First-principles data

When the prismatic stacking fault (PSF) on the (11-20) plane of GaP (gallium phosphide) [P63mc, hexagonal] (with a shift of 1/2[1-101], repeated every 31 Å) is calculated with TASK on r2SCAN geometries (remark: not checked against measurements), the computed bandgap narrowing is 0.146 eV, the valence band edge shift with respect to the perfect crystal is 0.056 eV and the ΔE_c relative to the perfect crystal (positive = higher in energy) is -0.090 eV.

We ran TASK on r2SCAN geometries on the anti-phase boundary on the (110) plane in InP (indium phosphide) [F-43m, cubic] (after sliding sideways from the ideal structure, under 2% compressive biaxial strain in the plane, repeated every 30 Å) (remark: not checked against measurements) and found that its computed bandgap narrowing is 0.459 eV, its valence band edge shift with respect to the perfect crystal is 0.340 eV and its ΔE_c relative to the perfect crystal (positive = higher in energy) is -0.119 eV.

We ran TASK on r2SCAN geometries on the intrinsic stacking fault on (111) in BN [F-43m] (under 3% tensile strain along the plane's normal, counting the work against that constant stress, repeated every 49 Å) (remark: not checked against measurements; a shift away from the gap comes only from the repetition) and found that its computed bandgap narrowing is -0.001 eV, its valence band edge shift with respect to the perfect crystal is 0.036 eV and its ΔE_c relative to the perfect crystal (positive = higher in energy) is 0.036 eV.

When the twin lamella three spacings thick on (111) in BeSe [F-43m] (both faces together, repeated every 54 Å) is calculated with r²SCAN (remark: not checked against measurements; a shift away from the gap comes only from the repetition), the computed bandgap narrowing is -0.028 eV, the valence band edge shift with respect to the perfect crystal is 0.013 eV and the ΔE_c relative to the perfect crystal (positive = higher in energy) is 0.042 eV.

We ran r²SCAN on the coherent twin boundary on (111) in SiC [F-43m] (a rotation twin, under 3% compressive strain along the plane's normal, counting the work against that constant stress, repeated every 34 Å) (remark: not checked against measurements; a shift away from the gap comes only from the repetition; not converged with the faults' spacing) and found that its computed bandgap narrowing is -0.062 eV, its valence band edge shift with respect to the perfect crystal is 0.003 eV and its ΔE_c relative to the perfect crystal (positive = higher in energy) is 0.065 eV.

When the anti-phase boundary on the (110) plane in ZnS (zinc sulphide) [F-43m, cubic] (after sliding sideways from the ideal structure, under 3% tensile strain along the plane's normal, counting the work against that constant stress, repeated every 32 Å) is calculated with r²SCAN (remark: not checked against measurements), the computed bandgap narrowing is 1.567 eV, the valence band edge shift with respect to the perfect crystal is 1.092 eV and the ΔE_c relative to the perfect crystal (positive = higher in energy) is -0.476 eV.

When the (111) coherent twin boundary in InSb (indium antimonide) [F-43m, cubic] (a rotation twin, under 3% compressive strain along the plane's normal, counting the work against that constant stress, repeated every 36 Å) is calculated with TASK on r2SCAN geometries (remark: not checked against measurements; a shift away from the gap comes only from the repetition), the computed bandgap narrowing is -0.006 eV, the valence band edge shift with respect to the perfect crystal is -0.001 eV and the ΔE_c relative to the perfect crystal (positive = higher in energy) is 0.006 eV.

When the embedded four-layer slab with hexagonal stacking on (111) in AlP (aluminum phosphide) [F-43m, cubic] (both faces together, repeated every 51 Å) is calculated with TASK on r2SCAN geometries (remark: not checked against measurements; a shift away from the gap comes only from the repetition), the computed bandgap narrowing is 0.013 eV, the valence band edge shift with respect to the perfect crystal is 0.055 eV and the ΔE_c relative to the perfect crystal (positive = higher in energy) is 0.042 eV.

We ran HSE06 on r2SCAN geometries on the Holt IDB on the (10-10) plane of GaAs (gallium arsenide) [P63mc, hexagonal] (repeated every 31 Å) (remark: not checked against measurements) and found that its computed bandgap narrowing is 0.272 eV, its valence band edge shift with respect to the perfect crystal is 0.180 eV, its ΔE_c relative to the perfect crystal (positive = higher in energy) is -0.091 eV and its computed band gap of the unfaulted crystal is 1.351 eV.

We ran r²SCAN on the embedded four-layer slab with hexagonal stacking on (111) in AlN (aluminum nitride) [F-43m, cubic] (both faces together, repeated every 55 Å) (remark: not checked against measurements) and found that its computed bandgap narrowing is 0.424 eV, its valence band edge shift with respect to the perfect crystal is 0.298 eV and its ΔE_c relative to the perfect crystal (positive = higher in energy) is -0.126 eV.

We ran r²SCAN on the twin lamella three spacings thick on (111) in CdTe [F-43m] (both faces together, repeated every 57 Å) (remark: not checked against measurements; a shift away from the gap comes only from the repetition) and found that its computed bandgap narrowing is -0.004 eV, its valence band edge shift with respect to the perfect crystal is 0.003 eV and its ΔE_c relative to the perfect crystal (positive = higher in energy) is 0.007 eV.

We ran HSE06 on r2SCAN geometries on the (111) coherent twin boundary in AlAs (aluminum arsenide) [F-43m, cubic] (a rotation twin, under 2% compressive biaxial strain in the plane, repeated every 36 Å) (remark: not checked against measurements; a shift away from the gap comes only from the repetition) and found that its computed bandgap narrowing is -0.044 eV, its valence band edge shift with respect to the perfect crystal is 0.012 eV and its ΔE_c relative to the perfect crystal (positive = higher in energy) is 0.056 eV.

We ran r²SCAN on the anti-phase boundary on the (110) plane in ZnTe (zinc telluride) [F-43m, cubic] (after sliding sideways from the ideal structure, repeated every 30 Å) (remark: not checked against measurements) and found that its computed bandgap narrowing is 1.038 eV, its valence band edge shift with respect to the perfect crystal is 0.540 eV and its ΔE_c relative to the perfect crystal (positive = higher in energy) is -0.498 eV.

When the I1 stacking fault on (0001) in InN [P63mc] (under 3% compressive strain along the plane's normal, counting the work against that constant stress, repeated every 47 Å) is calculated with TASK on r2SCAN geometries (remark: not checked against measurements), the computed bandgap narrowing is 0.032 eV, the valence band edge shift with respect to the perfect crystal is 0.008 eV and the ΔE_c relative to the perfect crystal (positive = higher in energy) is -0.024 eV.

When the (111) ESF in BP (boron phosphide) [F-43m, cubic] (repeated every 50 Å) is calculated with r²SCAN (remark: not checked against measurements; a shift away from the gap comes only from the repetition), the computed bandgap narrowing is 0.008 eV, the valence band edge shift with respect to the perfect crystal is 0.046 eV and the ΔE_c relative to the perfect crystal (positive = higher in energy) is 0.038 eV.

We ran TASK on r2SCAN geometries on the I2-type BSF on (0001) in ZnO (zinc oxide) [P63mc, hexagonal] (under 3% compressive strain along the plane's normal, counting the work against that constant stress, repeated every 51 Å) (remark: not checked against measurements) and found that its computed bandgap narrowing is 0.122 eV, its valence band edge shift with respect to the perfect crystal is 0.068 eV and its ΔE_c relative to the perfect crystal (positive = higher in energy) is -0.054 eV.